Computed values

| Crystal | Case | Theory | Isotropic ¹³C hyperfine coupling a [MHz] | Axial ¹³C hyperfine coupling b (A∥ = a + 2b) [MHz] | Net spin on the atom (in its Voronoi cell) [electrons] |
|---|---|---|---|---|---|
| 4H-silicon carbide | C_i–C_i pair, 4H polytype, charge +1, spin 1/2, about Cs symmetry, nucleus: C with 2 C at 1.32 to 1.43 Å and 2 Si at 1.81 to 2.06 Å, part of the defect, 1.32 Å from the atom with the most spin | DD-PBE0 on HSE06 geometries | -18.9 | 17.4 | 0.117 |